Q: What does HSE06 on r2SCAN geometries give for a Zn atom (bonded to 4 O; 3.72 Å from the defect) at an O vacancy holding one H (charge -1; as H on metal; the missing O was bonded to 1 In, 1 Ga and 1 Zn; nearest metals In at 1.7 Å, Ga at 1.8 Å, Zn at 2.1 Å, Zn at 2.8 Å and Ga at 3.1 Å) in InGaZnO₄ quenched into the amorphous state at 3 K ps⁻¹ (remark: such values missed their lab check; a learned potential made the glass; metals trap two of the electrons, and in HSE06 such forms are almost never as stable as charge +1)?
A: The ⁶⁷Zn NQCC (C_Q) is 17.0 MHz.